Q: What does r2SCANh give for NdTaO4 (space group Cmc2_1, #36)?
A: The E_f is -3.48 eV/atom.